First-principles data

Formula & Space group & Case & Method & Remark & Result \\
\hline
amorphous HfO$_{2}$ surface with OH at an areal density of 6.7 nm⁻² & - & O atom (bonded to C and Si, and to Hf of the surface) of intact adsorbed SiMe3(OMe), surface coverage 0.84 nm⁻² & r2SCAN ΔSCF on r2SCAN+rVV10 geometries & its lab check passed, but had no case like this; one small patch, and a learned potential made the glass & O 1s XPS peak position on a binding-energy scale zeroed at the adsorbate-free surface's vacuum level and calibrated with one measured line 537.35 eV; E$_{B}$(O 1s) − E$_{B}$(substrate O 1s) 3.00 eV; ΔBE_initial(O 1s) vs. substrate peak 1.88 eV; final-state (screening) contribution to the O 1s binding energy shift from the substrate line 1.12 eV \\
bare (100) face of TiN & - & inhibitor layer of acetylacetone (enol) (bound by Hacac → C5H7O2* + ½ H2), in-plane cell area 1.78 nm² & rev-vdW-DF2//r2SCAN+rVV10 & r2SCAN+rVV10 missed its lab check on layers' densities and losses; its electronic state is in doubt & θ$_{sat}$, until sites run out or further molecules gain over 1.5 eV less than the first 3.4 molecules per nm² \\
F-loss channel forming WH$_{2}$⁻ in DEA to gaseous WH$_{2}$F & - & - & ωB97M-V//ωB97X-D3(BJ) & not checked against measurements & reaction threshold energy from thermochemistry at 0 K 5.13 eV \\
tetragonal Ga1 P1 Pd5 & P4/mmm & after r2SCAN structural relaxation & r2SCAN + Boltzmann transport with a constant mean free path & not checked against measurements; the lattice has imaginary phonons at 295 K in one or more functionals & transverse orbital magnetoresistance Δρ/ρ at Bλ = 100 T nm (averaged over three axes) 0.84 %; transverse orbital magnetoresistance Δρ/ρ at Bλ = 1000 T nm (averaged over three axes) 36 %; orbital LMR at B × MFP = 100 T nm (mean of three axes) 0.22 %; orbital LMR at B × MFP = 1000 T nm (mean of three axes) 8.5 % \\
substitutional N at one Se site next to a vacant Se site in the same Se plane of freestanding single-layer 2H-WSe$_{2}$ & - & - & r2SCAN+rVV10 & such values missed their lab check & charge-state transition level (1+/0) referenced to the VBM -0.24 eV; charge-state transition level (1+/0) under the CBM 1.94 eV; vacuum-referenced (+1/0) charge transition level -5.58 eV; charge-state transition level (0/1-) referenced to the VBM 0.62 eV; charge-state transition level (0/1-) under the CBM 1.08 eV; vacuum-referenced (0/-1) charge transition level -4.72 eV \\
trigonal Mo1 Ni1 P8 & P-31c & after r2SCAN structural relaxation & r2SCAN & - & mean Fermi velocity v$_{F}$ 3.19 ×10⁵ m/s \\
Ta vacancy in a stack of monoclinic HfO2(001) between TaC(001) electrodes & - & electrode termination layer at interface 1, bonded to 5 C and 1 O atoms, sheet density 7.5×10¹³/cm² & PBEsol & one site in one model; not checked against measurements & formation energy at the electrode's Fermi level (against bcc Ta) 4.55 eV \\
a-InGaO (In:Ga = 2:1) & - & In atom (bonded to 6 O at 2.08 to 2.27 Å), melt-quench model no. 1, without defects & HSE06 on r2SCAN geometries & such values missed their lab check, which had only other elements; a learned potential made the glass; the sign means little, as η is near 1 & ¹¹⁵In NMR quadrupolar coupling parameter C_Q 196 MHz \\
V–Cu pair (neutral atoms, isolated) & - & most stable electronic state found, E = 0 for the dissociated atoms & scalar-relativistic Hartree-Fock & not checked against measurements & V(r = 1.1 Å) 49.30 eV; V(r = 1.2 Å) 32.40 eV; V(r = 1.3 Å) 21.84 eV; V(r = 1.4 Å) 15.04 eV; V(r = 1.5 Å) 10.55 eV; V(r = 1.6 Å) 7.423 eV \\
sinoite (Si$_{2}$N$_{2}$O) & - & Cl at an interstitial site, at the lowest point of the migration energy curve & DD-r2SCAN & not checked against measurements & defect relaxation volume in charge state -1 at E$_{F}$ = E$_{VBM}$ 15.9 Å^3; relaxation volume for q = -1, E$_{F}$ at the CBM 5.8 Å^3 \\
surface reaction CHC(ads) + O(ads) → C2(ads) + OH(ads) on Mo(111) & - & - & optB88-vdW//rev-vdW-DF2 & the same calculation in rev-vdW-DF2 missed its lab check & E$_{act}$ vs. separately adsorbed reactants 0.97 eV \\
amorphous SiC:H with a hydrogen content of 42 at.% (simulation cell Si$_{40}$C$_{44}$H$_{60}$) & - & reaction Si-Si + H2 → Si-H + H-Si of one molecule with one Si-Si bond, at the bond giving the lowest saddle point located & PBE0-D3(BJ) on r2SCAN+rVV10 geometries & barely checked against measurements; the glass is a bond-switching model; probably about 0.2 eV too low, to judge by coupled cluster on molecules & transition-state energy above the molecule's lowest state beside the bond 1.51 eV \\
neutral Si–N hydrolysis of Si(NH$_{2}$)$_{2}$F-NHSiH$_{3}$ (Si3N4 cluster model) in water & - & neat H₂O, associative path, 4 added explicit H₂O & LC-ωPBE-D3(BJ)/SMD//B3LYP-D4 & this method missed its lab check & ΔG$_{RC}$ relative to isolated reactants (T = 25 °C) 20.3 kJ/mol; Gibbs free energy of the first transition state (Si-O bond formation) relative to the separated reactants at 25 °C 39.3 kJ/mol; relative free energy ΔG of the adduct IM1 at 25 °C (separated reactants taken as zero) 32.4 kJ/mol; Gibbs free energy change from the separated reactants to the second intermediate, an adduct, at 25 °C 53.9 kJ/mol; G$_{rel}$ of the 3rd intermediate (adduct, T = 25 °C, zero at isolated reactants) -22.8 kJ/mol; free energy of the H-transfer transition state TS4 relative to the isolated reactants at 25 °C 27.8 kJ/mol \\
otherwise H-covered Si(001)-2×1 & - & band of the antisymmetric Si-H stretch of SiH3 bonded to Ge (2 modes per cell) at the reacting site after the step SiH3CH3(g) → SiH3* + CH3* (at neighbouring atoms of two dimers in one row (bare Ge and bare Ge)), 2.4 nm² cell & r2SCAN+rVV10 & the product may have lower forms & lowest harmonic frequency in the band 2210 cm⁻¹; harmonic vibrational frequency of the band's highest mode 2217 cm⁻¹ \\
Au_4 on clean Ge(100)-p(2×2) with buckled dimers & - & most stable 3D or vertical isomer & r2SCAN+rVV10 & - & d$_{min}$(Au-Au) in the cluster 2.62 Å; nearest-neighbor distance to a surface Ge atom 2.38 Å; Σq_Bader over the cluster atoms -0.82 e; Hirshfeld-partitioned net spin moment on the supported cluster 0.0 μB; cluster–support adhesion energy, E$_{adh}$ (gas-phase cluster fixed in the adsorbed geometry as reference, positive for binding) 7.23 eV \\
cyclo[C(CH(CH$_{2}$)(CH$_{3}$))CHCHC(CH$_{3}$)CHCH]/Ru(10-15) adsorption system & - & - & r2SCAN+rVV10//rev-vdW-DF2 & the same calculation in rev-vdW-DF2 missed its lab check & E$_{form}$ using CH$_{4}$ gas and H$_{2}$ gas as references 6.77 eV \\
Mg1 O1 & - & Au dopant on a Mg site, energetically preferred configuration in each charge state & DD-r2SCAN & not checked against measurements & elastic dipole P at charge -1, Fermi level at the valence band maximum, with P$_{ij}$ = P δ$_{ij}$ (positive for expansion of the host) 16.4 eV \\
the reaction WOF4* + SiH3* → WOF3* + SiH3F* on W(110) & - & - & harmonic transition-state theory on rev-vdW-DF2 & this method missed its lab check on barriers & 200 °C forward rate constant per site at unit coverages, log10(k/s⁻¹) 7.3; 300 °C forward rate constant per site at unit coverages, log10(k/s⁻¹) 8.3; 400 °C forward rate constant per site at unit coverages, log10(k/s⁻¹) 9.1; log10 of the reverse rate coefficient in s⁻¹ per surface site at 300 °C, for unit coverages of the reacting species -1.1 \\
pristine (0001) facet of α-phase Al$_{2}$O$_{3}$ & - & surface Al atom (bonded to 3 O, and to Cl of the adsorbate; 0.3 Å above the adsorbate-free surface's top heavy atom) beside intact adsorbed BCl3, surface coverage 0.73 nm⁻² & r2SCAN+rVV10 & at best metastable, as a reacted form is lower; a bond of the surface opens & Al–O bond length 1.71 Å; distance from surface Al to the bonded Cl atom of the adsorbate 2.43 Å \\
rhombohedral O6 Pb2 Ti1 Zr1 & R3m & P dopant on a Ti site & r2SCAN with HSE06 band edges & this method missed its lab check on levels & zero-phonon line (ZPL) for hole capture at q = -1 2.68 eV; lattice relaxation energy for hole capture by the -1 charge state 1.62 eV; mean energy of the phonons coupled to hole capture by a centre of charge -1 39 meV; classical hole capture barrier (q = -1) 0.17 eV; full width at half maximum of the emission band at 300 K for hole capture at charge -1 0.74 eV \\
Mo interstitial in carbon-doped oxide (SiCOH) with CH3:Si = 2:3 & - & net charge 0, mean of per-cell minimum-energy sites & DD-PBE0 on r2SCAN geometries & not checked against measurements; the glass is a bond-switching model & solution energy relative to a free Mo atom -0.41 eV \\
an isolated pair of neutral K and Bi atoms & - & lowest electronic state found, relative to the separate atoms & scalar-relativistic LDA & not checked against measurements & V(r = 0.7 Å) 744.2 eV; V(r = 0.8 Å) 458.4 eV; V(r = 0.9 Å) 295.5 eV; V(r = 1 Å) 196.1 eV \\
amorphous phase of In-Ga-Zn-O with 5:1:6 cation stoichiometry & - & Zn atom (neighbours O at 1.94, 1.95, 1.96 and 2.21 Å; H at 1.78 Å; nearest metal Zn at 2.96 Å; 1.78 Å from the defect) at interstitial H (charge 0; as H on metal; nearest metals Zn at 1.8 Å, Zn at 1.8 Å, In at 2.1 Å, Zn at 2.9 Å and In at 3.5 Å) & r2SCAN & a learned potential made the glass; the structure isn't a minimum in HSE06; the isotropic part lacks core polarization; this form is never the stable one in HSE06 & isotropic ⁶⁷Zn hyperfine coupling constant -25.5 MHz; ⁶⁷Zn hyperfine principal value (smallest in magnitude) -17.3 MHz; principal value of A(⁶⁷Zn) with the second-largest magnitude -22.0 MHz; largest-magnitude principal value of the ⁶⁷Zn hyperfine tensor -37.1 MHz \\
elementary step *NH → *H + *N on the Al/Ni-terminated (110) surface of NiAl & - & - & RPBE//rev-vdW-DF2 & - & forward activation barrier from the adsorbed reactant 1.83 eV \\
clean AlN(0001) 2x2, Al adatom model & - & reaction N2H4(g) → N2H3* + H* (dissociative adsorption; N2H3 goes to the Al rest atom and H to the Al adatom) at an adatom and the nearest rest atom (bare Al and bare Al), in-plane supercell area 1.00 nm² & transition-state theory on RPBE//r2SCAN+rVV10 & r2SCAN+rVV10 missed its lab check on barriers & log10(k/s⁻¹) from the adsorbed state at 1100 °C 11.4; log10(k/s⁻¹) from the adsorbed state at 1350 °C 11.7; log10(k/s⁻¹) from the adsorbed state at 1600 °C 12.0 \\
single In atom on unsupported graphene with a six-carbon pore, one hexagon in size, whose 6 pore-edge atoms are substituted by O & - & saddle-point geometry for through-sheet diffusion & r2SCAN+rVV10 & the spin state depends on the k-mesh & m$_{Hirshfeld}$(In) 0.00 μB; net spin moment 0.67 μB \\
Mo/N-terminated β-Mo$_{2}$N(001) with adsorbed Mo(H$_{2}$O)(NH) & - & - & RPBE//rev-vdW-DF2 & the same calculation in rev-vdW-DF2 missed its lab check & ΔE$_{f}$ [Mo(s), NH$_{3}$(g), H$_{2}$O(g), H$_{2}$(g) reference] 0.94 eV \\
Mg–Sc pair (neutral atoms, isolated) & - & most stable electronic state found, E = 0 for the dissociated atoms & scalar-relativistic MP2 & not checked against measurements & V(r = 0.45 Å) 813.7 eV; V(r = 0.5 Å) 596.7 eV; V(r = 0.6 Å) 344.2 eV; V(r = 0.7 Å) 217.1 eV; V(r = 0.8 Å) 147.3 eV; V(r = 0.9 Å) 103.6 eV \\
wurtzite AlN doped with 33.3% In on the cation sites & - & (0001)-oriented film at +2% epitaxial strain, biaxial, one Al$_{32}$In$_{16}$N$_{48}$ special quasirandom structure, uniform switching through the hexagonal layered (h-BN-type) phase & PBEsol & the same calculation in r2SCAN+rVV10 missed its lab check; real films switch at far lower fields & intrinsic switching field from the maximum slope of the energy path, forward 29.8 MV/cm; intrinsic coercive field from the maximum slope of the switching path, backward 30.3 MV/cm \\
porous low-k organosilicate glass (SiCOH) with two methyl groups per three Si atoms (simulated as Si$_{27}$C$_{18}$O$_{45}$H$_{54}$) & - & one HF molecule, TS at the bottleneck of a single cell, center 2.18 Å from the nearest atom of the guest-free glass, closest contact d(H···H) = 2.25 Å & r2SCAN+rVV10 & the glass is a bond-switching model; a lower path may be missing & harmonic vibrational frequency of the guest's highest mode with the glass atoms frozen 3940 cm⁻¹; guest harm. vib. freq. (2nd highest, glass fixed) 430 cm⁻¹; 3rd highest harmonic vibrational wavenumber of the guest in the rigid glass 120 cm⁻¹; 4th highest harmonic frequency of the guest (host atoms fixed) 90 cm⁻¹; 5th highest harmonic frequency of the guest (host atoms fixed) 80 cm⁻¹ \\
the aqueous conversion of [Cu(NH3)4(H2O)2]²⁺ (octahedral, doublet) to [Cu(NH3)4]²⁺ (square planar, doublet) & - & balanced by liquid water & ωB97M-V/SMD//B3LYP-D4 with no outer waters & not checked against measurements & ΔG° at 25 °C 2.1 kJ/mol \\
the reaction CH3C(CH)N* → CH3CN* + CH* on Ni(111) & - & - & harmonic transition-state theory on optB88-vdW//rev-vdW-DF2 & the same calculation in rev-vdW-DF2 missed its lab check on barriers & log10 of the forward rate constant in s⁻¹ at 200 °C 3.9; log10 of the forward rate constant in s⁻¹ at 300 °C 5.6; log10 of the forward rate constant in s⁻¹ at 400 °C 6.8; log10 of the reverse rate coefficient in s⁻¹ per surface site at 300 °C, for unit coverages of the reacting species 3.9 \\